Computed values

Er₂RuIr [Fm3̄m] by r²SCAN => volumetric mass density 13.82 g/cm^3, decomposition energy (negative if stable) -17 meV/atom, density of states at the Fermi level 0.43 per eV per atom
KCl(100) [Fm3̄m] with a MoB(001) [I4₁/amd] overlayer, coincidence cell 2 by r2SCAN+rVV10 => shortest nearest-neighbour distance across the interface 2.83 angstrom, interface dipole (ID) 1.44 eV
WS₂(0001) [P6₃/mmc]/SrF₂(111) [Fm3̄m] interface by r2SCAN+rVV10 with HSE06 band edges => valence-band edge of WS₂ above that of SrF₂ 4.24 eV, conduction-band edge of WS₂ above that of SrF₂ -3.32 eV
Ti₁₉Si₈ [Cmmm] by r²SCAN => bulk modulus 138 GPa
WC/ZnS(001) interface by r²SCAN => energy per unit interface area 2.47 J m⁻²
P4/mmm MnGa(110) on F-43m AlP(110), fit 2 by r2SCAN+rVV10 (remark: this method failed a lab check: work of separation) => ideal work of separation 1.51 J m⁻²
Fe₃Al₂Si₄(001) [Cmcm] with a VN(100) [Fm3̄m] overlayer by r2SCAN+rVV10 => ideal work of separation 2.30 J m⁻², shortest nearest-neighbour distance across the interface 1.87 angstrom, Φ(VN) − Φ(Fe₃Al₂Si₄) -0.247 eV
SrO(100) [Fm3̄m] covered by NbGa₃(001) [I4/mmm], coincidence cell 2 by r2SCAN+rVV10 with HSE06 band edges (remark: this method failed a lab check: a barrier's change between two metals on one substrate) => n-type barrier height 1.32 eV, p-type barrier height 3.45 eV
Fm-3m VH2(111) on P63/mmc K3Sb(0001) by r2SCAN+rVV10 => shortest nearest-neighbour distance across the interface 2.95 angstrom, interface dipole (ID) 2.12 eV
vertical PtTeS/WS₂ heterostructure of monolayers by HSE06 with r2SCAN's spin-orbit shift => calculated band gap of WS₂ 2.04 eV, calculated band gap of PtTeS 1.23 eV
Ga₀.₈₇₅Al₀.₁₂₅As/Al₀.₇₅In₀.₂₅P interface, coherently strained to (001)-oriented GaAs by HSE06 with spin–orbit coupling => conduction-band edge of Al0.75In0.25P above that of Ga0.875Al0.125As -0.151 eV, valence-band edge of Ga0.875Al0.125As above that of Al0.75In0.25P 0.761 eV, calculated band gap of Ga0.875Al0.125As 1.44 eV, calculated band gap of Al0.75In0.25P 2.05 eV
SrO(100) [Fm3̄m] covered by YSi₂(001) [I4₁/amd] by r2SCAN+rVV10 with HSE06 band edges (remark: this method failed a lab check: a barrier's change between two metals on one substrate) => n-type barrier height 2.14 eV, p-type barrier height 2.63 eV